Simulation summary

Formula & Symmetry & Case & Theory & Result \\
\hline
ordered WReS$_{0.5}$Se$_{3.5}$ & Pm, No. 6 & under uniaxial strain of +1.2% in the [100] direction & r2SCAN+D3(BJ) & longest distance from S to its first shell of neighbours 2.398 Å; mean transverse strain -0.256 % \\
ordered SnS$_{0.5}$Te$_{0.5}$ & Pm, No. 6 & (010) plane strained biaxially by -1.5% & PBEsol & longest distance from S to its first shell of neighbours 2.748 Å; strain normal to the (010) plane 0.926 % \\
SnGeSSe & Pm & +3% biaxial strain in the (001) plane & r2SCAN+rVV10 & longest distance from S to its first shell of neighbours 2.654 Å; strain normal to the (001) plane -1.821 % \\
HfSnS4 & Cmmm & -2.4% biaxial strain in the (001) plane & r²SCAN & longest distance from S to its first shell of neighbours 2.586 Å; strain normal to the (001) plane 2.083 % \\
Rb$_{2}$PtS$_{2}$ & Immm, No. 71 & (001) plane strained biaxially by +3% & PBE & longest distance from S to its first shell of neighbours 2.426 Å; strain normal to the (001) plane -1.359 % \\
Sn2SbS2I3 & Cmcm & +1% biaxial strain in the (010) plane & rev-vdW-DF2 & longest distance from S to its first shell of neighbours 2.843 Å; strain normal to the (010) plane -0.823 % \\
ordered SnS$_{1.5}$Se$_{0.5}$ & Pmc2$_{1}$, No. 26 & under uniaxial strain of +2.4% in the [010] direction & PBE+D3(BJ) & longest distance from S to its first shell of neighbours 2.635 Å; mean transverse strain -0.642 % \\
WMo3S8 & Pmm2 & at 3 GPa & PBE+D3(BJ) & longest distance from S to its first shell of neighbours 2.396 Å; change in volume -4.604 % \\
Pb$_{7}$S$_{5}$Te$_{2}$ & C2/m, No. 12 & under uniaxial strain of -1.5% in the [010] direction & PBEsol & longest distance from S to its first shell of neighbours 3.083 Å; mean transverse strain 0.490 % \\
WOS & Cmmm, No. 65 & under uniaxial strain of +2% in the [100] direction & PBEsol & longest distance from S to its first shell of neighbours 2.369 Å; mean transverse strain -0.423 % \\
HfSSe & P2/m, No. 10 & under uniaxial strain of -0.5% in the [001] direction & PBE+D3(BJ) & longest distance from S to its first shell of neighbours 2.544 Å; mean transverse strain 0.085 % \\
TlTi5S8 & C2/m & -2.4% biaxial strain in the (001) plane & r²SCAN & longest distance from S to its first shell of neighbours 2.510 Å; strain normal to the (001) plane 2.070 % \\